DFT results

[DFT (PBEsol)] CuAlGaSe4 in I-4: D_calc = 5.016 g/cm3, mean nearest-neighbour distance = 2.381 Å, lattice parameter along the a axis = 5.396 Å, lattice constant c = 10.83 Å, avg. NN distance at the Cu site (4 neighbors) = 2.367 Å
[DFT-LDA] α-GeTe, -2% biaxial strain parallel to (0001) (remark: doubtful: the gap is so narrow that the bands may be crossed or inverted): computed band gap Eg = 0.1 eV; vs measured: unstrained GeTe (R3m): optical gap = 0.8 eV (crystalline, approximate absorption edge, probably Burstein-shifted above the true gap)